DFT-HSE06 predicts that a freestanding sheet of NdLaS₆ has a net spin moment of 0.37 μ_B/atom. In the lab, unstrained CrO2 (rutile, P42/mnm) shows a saturation moment per atom of 0.67 μB (magnetization). DFT (LDA) predicts that rutile-type chromium(IV) oxide (+1% uniaxial strain along [001]) has a net spin moment of 0.67 μ_B/atom. DFT-PBE gives TiVO₄ (Cmmm, orthorhombic) (+1% biaxial strain in the (010) plane) a net spin moment of 0.17 μ_B/atom. DFT (LDA) gives MnAu (Pm-3m, cubic) (on the lattice of MnZn) a net spin moment of 1.63 μ_B/atom. DFT-PBE predicts that IrCo (P6₃/mmc, hexagonal) (+1.2% biaxial strain in the (0001) plane) (remark: not the ground state) has a net spin moment of 0.88 μ_B/atom. DFT (LDA) predicts that CoTi₂Al (R3m, rhombohedral) has a net spin moment of 0.01 μ_B/atom. DFT-PBEsol predicts that Nd2AlGaO6 (R-3) (-1.5% biaxial strain in the (0001) plane) has a net spin moment of 0.60 μ_B/atom. Measurements on NiMnO3 (R-3) find a saturation moment per atom of 0.088 μB (298 K, room temperature, not ground state). DFT-PBEsol gives NiMnO3 (R3) a net spin moment of 0.40 μ_B/atom. PBE+U gives CaFeBO₄ (Ccc2, orthorhombic) a net spin moment of 0.00 μ_B/atom. DFT-PBEsol gives Ta₃VSe₈ (P3m1, trigonal) a net spin moment of 0.08 μ_B/atom. DFT-r2SCAN gives CsVBr₃ (P6₃/mmc, hexagonal) (spins ferromagnetic) a net spin moment of 0.60 μ_B/atom. In experiments on LaCoO3 (perovskite, pseudocubic), the saturation moment per atom is 0.7 μB (10 K, per Co, at 25 kOe in plane; epitaxial film, tensile-strained on SrTiO3/Si(100), SQUID magnetometry). HSEsol gives cubic LaCoO3 (Pm-3m) (at 7.5 GPa) (remark: doubtful) a net spin moment of 0.00 μ_B/atom. optB88-vdW predicts that MnCo₃PbGe₃ (R3, rhombohedral) (on the lattice of MnCo3PbSi3) has a net spin moment of 0.26 μ_B/atom. DFT-r2SCAN gives TiYAl2O6 (P4/mmm) a net spin moment of 0.10 μ_B/atom. DFT-PBE gives thortveitite-type dimanganese diphosphate (-0.5% biaxial strain in the (100) plane) a net spin moment of 0.91 μ_B/atom. DFT-PBE predicts that Sr₃TiRu₂O₉ (Cmmm, orthorhombic) (+1.5% uniaxial strain along [100]) has a net spin moment of 0.24 μ_B/atom.